Computed values

Calculations on an O atom (neighbours Ga at 1.81 Å (which has 4 O), Ga at 1.83 Å (4 O), In at 2.26 Å (3 O); 2.77 Å from the defect) at an O vacancy holding one H (charge -1; as H on metal; the missing O was bonded to 4 In; nearest metals In at 1.9 Å, In at 2.0 Å, In at 2.5 Å, In at 2.7 Å and Ga at 3.6 Å) in amorphous InGaZnO4 of low density (5.53 g/cm³) with r2SCAN (remark: not checked against measurements; a learned potential made the glass; metals trap two of the electrons, and in HSE06 such forms are almost never as stable as charge +1; includes a lasting rearrangement of the glass; without the cell's charged background, about 0.2 eV higher per unit of positive charge; with the core hole its sign may differ) yield an initial-state O 1s binding energy relative to the average for oxygen in the defect-free film of 0.04 eV and an O 1s binding energy shift in the initial-state approximation, relative to the same atom without the defect of -0.66 eV.